First-principles data

compound  system  functional  remark  result
amorphous In-Ga-Zn oxide (In:Ga:Zn = 1:4:1)  O atom (bonded to 1 In and 2 Ga; 3.04 Å from the defect) at interstitial H (charge -1; as a hydroxyl; nearest metals Ga at 2.5 Å, In at 2.7 Å, In at 2.8 Å, In at 3.2 Å and Ga at 3.2 Å)  HSE06 on r2SCAN geometries  such values missed their lab check; a learned potential made the glass; metals trap two of the electrons, and in HSE06 such forms are almost never as stable as charge +1  quadrupole coupling C_Q of ¹⁷O 6.03 MHz
amorphous indium gallium oxide with an atomic In:Ga ratio of 1:5  O atom (bonded to 2 In and 1 Ga; 2.59 Å from the defect) at an O vacancy holding one H (charge -1; as H on metal; the missing O was bonded to 1 In and 2 Ga; nearest metals Ga at 1.3 Å, Ga at 2.0 Å, In at 2.2 Å, Ga at 3.5 Å and Ga at 3.6 Å)  HSE06 on r2SCAN geometries  such values missed their lab check; a learned potential made the glass; metals trap two of the electrons, and in HSE06 such forms are almost never as stable as charge +1  quadrupole coupling C_Q of ¹⁷O 5.35 MHz
amorphous gallium zinc oxide with an atomic Ga:Zn ratio of 2:1  O atom (bonded to 3 Zn; 3.56 Å from the defect) at interstitial H (charge +1; as a hydroxyl; nearest metals Ga at 2.4 Å, Zn at 2.4 Å, Ga at 2.6 Å, Ga at 3.1 Å and Ga at 3.3 Å)  r2SCAN meta-GGA  such values missed their lab check; a learned potential made the glass  quadrupole coupling C_Q of ¹⁷O 4.33 MHz; field-gradient asymmetry η 0.35
amorphous In-Zn oxide (In:Zn = 1:2)  O atom (bonded to 1 In and 3 Zn; 3.75 Å from the defect) at an O vacancy (charge +2; the missing O was bonded to 1 In and 3 Zn; nearest metals Zn at 2.5 Å, In at 2.8 Å, Zn at 2.9 Å, Zn at 3.0 Å and Zn at 3.1 Å)  r2SCAN meta-GGA  such values missed their lab check; a learned potential made the glass  quadrupole coupling C_Q of ¹⁷O -1.99 MHz; field-gradient asymmetry η 0.33
amorphous In-Ga oxide (In:Ga = 2:1)  O atom (of a hydroxyl; neighbours In at 2.09 Å (which has 4 O), In at 2.35 Å (7 O), In at 2.53 Å (6 O); H at 0.974 Å; 0.97 Å from the defect) at interstitial H (charge -1; as a hydroxyl; nearest metals Ga at 2.3 Å, In at 2.4 Å, In at 2.5 Å, In at 2.7 Å and In at 2.8 Å)  r2SCAN meta-GGA  such values missed their lab check; a learned potential made the glass; it may ionize in a larger cell; metals trap two of the electrons, and in HSE06 such forms are almost never as stable as charge +1; the sign means little, as η is near 1  quadrupole coupling C_Q of ¹⁷O -3.55 MHz; field-gradient asymmetry η 0.89
non-crystalline In–Ga–Zn oxide with [In]:[Ga]:[Zn] = 2:3:1  O atom (bonded to 1 In and 2 Ga at 1.85 to 2.22 Å), defect-free quenched configuration #6  r2SCAN meta-GGA  such values missed their lab check; a learned potential made the glass  quadrupole coupling C_Q of ¹⁷O -4.85 MHz; field-gradient asymmetry η 0.69
non-crystalline In–Ga–Zn oxide with [In]:[Ga]:[Zn] = 2:1:3  O atom (bonded to 1 Ga and 2 Zn; 2.83 Å from the defect) at an O vacancy holding two H (charge +2; as one H on metal and a hydroxyl; the missing O was bonded to 1 Ga and 3 Zn; nearest metals Zn at 1.9 Å, Zn at 2.0 Å, Zn at 2.3 Å, Ga at 3.1 Å and Zn at 3.4 Å)  r2SCAN meta-GGA  such values missed their lab check; a learned potential made the glass  quadrupole coupling C_Q of ¹⁷O 4.08 MHz; field-gradient asymmetry η 0.41
amorphous indium gallium oxide with an atomic In:Ga ratio of 3:1  O atom (bonded to 3 In and 1 Ga; 3.03 Å from the defect) at an O vacancy (charge +2; the missing O was bonded to 2 In and 1 Ga; nearest metals Ga at 2.3 Å, In at 2.5 Å, In at 2.5 Å, Ga at 2.6 Å and In at 2.9 Å)  HSE06 on r2SCAN geometries  such values missed their lab check; a learned potential made the glass  quadrupole coupling C_Q of ¹⁷O -3.72 MHz
non-crystalline In–Ga–Zn oxide with [In]:[Ga]:[Zn] = 3:2:1  O atom (bonded to 1 In, 1 Ga and 2 Zn; 3.30 Å from the defect) at an O vacancy holding one H (charge -1; as H on metal; the missing O was bonded to 2 In, 1 Ga and 1 Zn; nearest metals Zn at 1.8 Å, Ga at 2.0 Å, In at 2.2 Å, In at 2.6 Å and In at 3.3 Å)  LAK on r2SCAN geometries  such values missed their lab check; a learned potential made the glass; it may ionize in a larger cell; metals trap two of the electrons, and in HSE06 such forms are almost never as stable as charge +1; includes a lasting rearrangement of the glass  quadrupole coupling C_Q of ¹⁷O 2.12 MHz
amorphous gallium zinc oxide with an atomic Ga:Zn ratio of 1:1  O atom (bonded to 2 Ga and 1 Zn; 3.16 Å from the defect) at interstitial H (charge -1; as H on metal; nearest metals Zn at 1.6 Å, Ga at 1.8 Å, Zn at 2.4 Å, Ga at 3.0 Å and Zn at 3.1 Å)  HSE06 on r2SCAN geometries  such values missed their lab check; a learned potential made the glass; usually not the lowest form at this charge  quadrupole coupling C_Q of ¹⁷O 5.15 MHz
amorphous gallium zinc oxide with an atomic Ga:Zn ratio of 5:1  O atom (bonded to 3 Ga; 3.64 Å from the defect) at an O vacancy (charge +2; the missing O was bonded to 3 Ga; nearest metals Ga at 1.8 Å, Ga at 2.4 Å, Ga at 2.6 Å, Ga at 2.9 Å and Ga at 3.3 Å)  HSE06 on r2SCAN geometries  such values missed their lab check; a learned potential made the glass; includes a lasting rearrangement of the glass  quadrupole coupling C_Q of ¹⁷O 6.26 MHz
amorphous indium zinc oxide with an atomic In:Zn ratio of 2:1  O atom (bonded to 3 In and 1 Zn; 3.61 Å from the defect) at an O vacancy (charge 0; the missing O was bonded to 3 In; nearest metals In at 1.3 Å, In at 1.7 Å, In at 3.4 Å, Zn at 3.5 Å and In at 3.5 Å)  HSE06 on r2SCAN geometries  such values missed their lab check; a learned potential made the glass; the structure isn't a minimum in HSE06; it may ionize in a larger cell; includes a lasting rearrangement of the glass  quadrupole coupling C_Q of ¹⁷O -2.62 MHz
amorphous gallium zinc oxide with an atomic Ga:Zn ratio of 1:5  O atom (bonded to 2 Ga and 1 Zn; 3.59 Å from the defect) at interstitial H (charge +1; as a hydroxyl; nearest metals Ga at 2.4 Å, Zn at 2.4 Å, Zn at 2.5 Å, Ga at 2.6 Å and Zn at 2.7 Å)  HSE06 on r2SCAN geometries  such values missed their lab check; a learned potential made the glass  quadrupole coupling C_Q of ¹⁷O 5.35 MHz
amorphous indium gallium oxide with an atomic In:Ga ratio of 1:2  O atom (bonded to 3 In; 3.43 Å from the defect) at an O vacancy (charge 0; the missing O was bonded to 2 Ga; nearest metals Ga at 1.6 Å, Ga at 1.7 Å, Ga at 2.6 Å, In at 3.3 Å and In at 3.5 Å)  HSE06 on r2SCAN geometries  such values missed their lab check; a learned potential made the glass  quadrupole coupling C_Q of ¹⁷O 5.03 MHz
amorphous-phase Ga2O3  O atom (bonded to 3 Ga; 3.79 Å from the defect) at an O vacancy holding one H (charge +1; as H on metal; the missing O was bonded to 3 Ga; nearest metals Ga at 1.6 Å, Ga at 2.8 Å, Ga at 3.0 Å, Ga at 3.1 Å and Ga at 3.3 Å)  LAK on r2SCAN geometries  such values missed their lab check; a learned potential made the glass  quadrupole coupling C_Q of ¹⁷O 3.53 MHz
amorphous indium zinc oxide with an atomic In:Zn ratio of 5:1  O atom (bonded to 4 In at 2.12 to 2.25 Å), defect-free quenched configuration #6  r2SCAN meta-GGA  such values missed their lab check; a learned potential made the glass; the sign means little, as η is near 1  quadrupole coupling C_Q of ¹⁷O -1.29 MHz; field-gradient asymmetry η 0.90
amorphous In-Ga oxide (In:Ga = 1:1)  O atom (bonded to 3 In and 1 Ga at 1.87 to 2.60 Å), defect-free, quenched sample 8  HSE06 on r2SCAN geometries  such values missed their lab check; a learned potential made the glass  quadrupole coupling C_Q of ¹⁷O 3.71 MHz
non-crystalline In–Ga–Zn oxide with [In]:[Ga]:[Zn] = 5:1:6  O atom (bonded to 1 In, 1 Ga and 2 Zn at 1.92 to 2.15 Å), defect-free quenched configuration #6  r2SCAN meta-GGA  such values missed their lab check; a learned potential made the glass  quadrupole coupling C_Q of ¹⁷O -2.14 MHz; field-gradient asymmetry η 0.80
non-crystalline In–Ga–Zn oxide with [In]:[Ga]:[Zn] = 3:1:1  O atom (bonded to 2 In, 1 Ga and 1 Zn; 3.59 Å from the defect) at an O vacancy holding two H (charge +2; as one H on metal and a hydroxyl; the missing O was bonded to 3 In and 1 Zn; nearest metals In at 2.1 Å, In at 2.2 Å, Zn at 2.7 Å, In at 2.7 Å and Zn at 2.9 Å)  LAK on r2SCAN geometries  such values missed their lab check; a learned potential made the glass  quadrupole coupling C_Q of ¹⁷O 1.93 MHz
amorphous InGaZnO4  O atom (bonded to 1 In, 1 Ga and 1 Zn; 3.55 Å from the defect) at an O vacancy holding one H (charge -1; as H on metal; the missing O was bonded to 2 In and 2 Zn; nearest metals Zn at 1.8 Å, Zn at 2.0 Å, In at 2.1 Å, In at 2.6 Å and Zn at 3.8 Å)  LAK on r2SCAN geometries  such values missed their lab check; a learned potential made the glass; it may ionize in a larger cell; metals trap two of the electrons, and in HSE06 such forms are almost never as stable as charge +1; the sign means little, as η is near 1  quadrupole coupling C_Q of ¹⁷O -4.06 MHz